Calculated properties

* Al2S3 in No. 9: r2SCAN+D3(BJ)-ATM average high-frequency dielectric constant 4.477, n_avg (long-wavelength limit, mean over directions) 2.116
* MgBeSn2As4 in I-4: GGA-PBEsol (remark: without LO-TO splitting) highest optical phonon frequency at Γ 497 cm^-1
* Ag2SnCdCl6 in No. 146: rev-vdW-DF2 computed minimum direct energy gap 2.736 eV
* BaPdGe3 in No. 107: r²SCAN mean atomic volume 22 Å³/atom